{"compound": "D022 TaAl3", "space_group": "I4/mmm", "method": "r²SCAN", "magnetization M [μB per atom]": 0.0}
{"compound": "TiNb2C3", "space_group": "C2/c", "system": "(10-1) surface", "method": "r²SCAN", "surface energy σ [J/m2]": 1.7}
{"compound": "Mg3MoN4", "space_group": "Pmn21", "method": "an optimally tuned hybrid with spin-orbit coupling", "calculated band gap [eV]": 4.6}
{"compound": "CuGa3P2Se2", "space_group": "C2", "method": "r²SCAN", "atomic volume [Å^3/atom]": 21}
{"compound": "PbRb2S2", "space_group": "P21/c", "method": "r²SCANh", "calculated band gap [eV]": 2.4}
{"compound": "Ho5Li3S8", "space_group": "R-3m", "method": "r²SCAN", "compression modulus [GPa]": 70}
{"compound": "half-Heusler BiPdY", "system": "no spin", "method": "r²SCAN", "density ρ [g/cm³]": 8.98, "cohesive energy Ec [eV per atom]": 4.55}
{"compound": "AgBHg2Se4", "space_group": "I-4", "method": "G0W0 from HSE06 with spin-orbit coupling", "signed inversion gap at the G0W0 level (negative when bands are inverted) [eV]": 0.85, "energy margin of the topological classification (G0W0) [eV]": 0.85}
{"compound": "Ca2PdSi", "space_group": "Amm2", "method": "r²SCAN", "G-modulus [GPa]": 17, "Young's modulus [GPa]": 46}
{"compound": "F6PbZr", "space_group": "Cmme", "system": "(112) surface plane", "method": "r²SCAN", "remark": "perhaps lowered by a distortion", "surface energy σ [J/m2]": 0.4}
{"compound": "alpha-O2Te", "space_group": "P41212", "method": "r²SCAN", "density ρ [g/cm³]": 5.86, "cohesive energy Ec [eV per atom]": 3.71, "measured": "density 5.9 g/cm³, cohesive energy 241.8 kcal/mol"}
{"compound": "CuPdTi4", "space_group": "P4/mmm", "method": "r²SCAN", "density ρ [g/cm³]": 6.41, "formation energy with respect to competing phases [meV atom⁻¹]": 9, "cohesive energy Ec [eV per atom]": 4.73, "density of states at the Fermi energy [per eV per atom]": 0.43}